DFT results

[r2SCAN0] pyrochlore Ca₂Nb₂O₇: calculated largest gap near EF = 4.044 eV, calculated ε(lowest unoccupied) − ε(highest occupied) = 4.044 eV; vs measured: Ca2Nb2O7 (phase not stated): band gap = 4.3 eV (powder)
[HSE06 hybrid DFT] chalcopyrite CuBS₂, substitutional Hg on the B site, 1 of 10 replaced (remark: doubtful: it includes the strain energy of another functional's geometry): substitution energy E_sub = 2.63 eV
[HSE06 hybrid DFT] IrGe4 in Ccce: DOS near EF (about ±0.2 eV) = 0.262 states/eV per atom
[HSE06 hybrid DFT] Mg6Pt2Ag in P-3m1, (10-10) surface, 4.0 Å film (remark: doubtful: it includes the strain energy of another functional's geometry): surface energy γ = 0.90 J m-2